Calculated properties

Q: What does DFT (r2SCAN) give for the Sr-Pt-Al compound SrPtAl (Pnma)?
A: The net moment is 0.00 μB per atom.

Q: What does DFT (r2SCAN) give for the yttrium scandium selenide YScSe2 (R3m)?
A: The net moment is 0.00 μB per atom.

Task: estimate the rev-vdW-DF2 result for the tantalum sulfide TaS (P-6m2).
Answer: volume 15.3 Å³ per atom

Task: estimate the r²SCAN+rVV10, averaged at 300 K result for the barium selenide BaSe2 (I4/mcm).
Answer: mean hole mass 0.55 mₑ

Q: What does DFT (r2SCAN) give for BaIn2Mo2O8 (R-3m)?
A: The density is 4.39 g/cm³ and the cohesive energy is 5.26 eV/atom.

Q: What does r²SCAN, from the optical spectrum give for the Sr-Mg-Cd compound Sr2Mg11Cd6 (R-3m)?
A: The plasma energy of the free electrons is 4.11 eV.

Task: estimate the r²SCAN+rVV10 result for Cs2GeSe3 (C2/m).
Answer: change of the mean refractive index with pressure 62.09 10⁻³ per GPa, largest stress-optic coefficient 46.2 per TPa, largest acousto-optic figure of merit for longitudinal sound 138.73 10⁻¹⁵ s³/kg and largest Brillouin figure n⁷p²/ρv 1195.2 10⁻⁹ m² s/kg

Task: estimate the r²SCAN+rVV10 result for the potassium tin antimonide KSn2Sb2 (R-3m).
Answer: net moment 0.00 μB per atom

Q: What does r²SCAN+rVV10 give for BeNH (P4/nmm)?
A: The calculated band gap is 3.85 eV.

Q: What does DFT (r2SCAN) give for C15 YAl2?
A: The volume is 20.2 Å³ per atom.

Task: estimate the DFT (r2SCAN) result for ReO3-type CaHfF6.
Answer: volume 19.2 Å³ per atom

Q: What does hybrid DFT (HSE06) give for the barium mercury tungsten oxide Ba2HgWO6 (I4/m)?
A: The energy of formation is -2.20 eV per atom.

Q: What does PBEsol, from the optical spectrum give for Zr2CdTe (Fm-3m) (wavelength: 633, thickness: 10)?
A: The plasma energy of the free electrons is 4.20 eV.

Task: estimate the DFT-PBEsol result for the calcium yttrium carbide CaY2C6 (C2/m) (wavelength: 532, thickness: 10).
Answer: yellowness b* 73, chroma C* 73, share of sunlight that a flat surface absorbs 32 %, transmittance of daylight through a film 10 nm thick 90 %, width of the hyperbolic range of photon energy 0.19 eV and contrast of the reflectance between polarisations at 532 nm 53 points

Q: What does DFT (r2SCAN) give for the silver telluride AgTe2 (Pa-3)?
A: The volume is 28.8 Å³ per atom.

Task: estimate the DFT (r2SCAN) result for Zn2TiON2 (Cmc21).
Answer: volume 12.1 Å³ per atom

Q: What does PBEsol with the coupling to phonons give for the Sc-Zr-Mo-Al compound ScZrMoAl3 (R-3m)?
A: The Sommerfeld coefficient γ is 13.20 mJ/(mol K²).

Task: estimate the DFT (r2SCAN) result for EuCo6Ni6B6 (R-3m).
Answer: density 8.16 g/cm³, energy above competing phases 15 meV/atom, cohesive energy 5.31 eV/atom and states at Fermi level 0.78 per eV per atom

In experiments on CaP2O6 (tetragonal), the refractive index is 1.588 (anisotropic crystal).
Q: What does r²SCAN, of the electrons alone, at long wavelengths give for CaP2O6 (C2/c)?
A: The refractive index is 1.538 and the birefringence is 0.024.

Task: estimate the DFT (r2SCAN) result for the platinum iridium oxide Pt2IrO6 (C2/m).
Answer: energy of formation -0.69 eV per atom

Task: estimate the DFT (r2SCAN) result for the rubidium sodium titanium telluride RbNaTiTe3 (Cmcm).
Answer: electronic permittivity 6.69

Task: estimate the r²SCAN+rVV10 result for ordered Sr0.2Ca0.8 (P6_3/mmc).
Answer: density 1.82 g/cm³ and cohesive energy 2.14 eV/atom

Task: estimate the a learned potential, harmonic, on a structure that the potential relaxed and DFT didn't result for the palladium zirconium sulfide PdZr3S6 (P31m).
Answer: lowest optical phonon at Γ (negative if imaginary) by a learned potential 93 cm⁻¹, highest phonon at Γ without the LO shift by a learned potential 414 cm⁻¹, lowest phonon among the waves that double the cell (negative if imaginary) by a learned potential 29 cm⁻¹, most imaginary phonon (negative, or 0 if there is none) by a learned potential 0 cm⁻¹, top of the phonon spectrum by a learned potential 433 cm⁻¹ and mean phonon frequency by a learned potential 221 cm⁻¹

When AgCl (Fm-3m) is measured, the refractive index is 2.07 (face centered cubic, at 600 nm).
Q: What does r²SCAN, of the electrons alone, at long wavelengths give for rock-salt AgCl?
A: The refractive index is 2.127 and the birefringence is 0.000.